Formula, Space group, Method, Result
rhombohedral AgTaO₃, R3̄, r²SCAN, average Ag Bader charge 0.74 e; average Ta Bader charge 2.97 e; average O Bader charge -1.24 e
tetragonal ZrAl₃, -, r²SCAN, average Zr Bader charge 0.83 e; average Al Bader charge -0.28 e
tetragonal Mg₄NiPt₅, P4/mmm, r²SCAN, average Mg Bader charge 1.62 e; average Ni Bader charge 0.47 e; average Pt Bader charge -1.39 e
orthorhombic Ba₂Au₃Si, Pmm2, r²SCAN, average Ba Bader charge 1.35 e; average Au Bader charge -0.89 e; average Si Bader charge -0.03 e